First-principles data

Cd2Pb2SSe3 (space group P3m1) | GGA-PBEsol | average electron effective mass 0.26 m0
KCsSeS (space group P3m1, #156) | GGA-PBEsol | average electron effective mass 0.41 m0
SnGeSi₂O₈ (space group C2/m, #12) | GGA-PBEsol | average electron effective mass 0.30 m0
KCs₂At₃ (space group P3̄m1, #164) | LDA | average electron effective mass 0.26 m0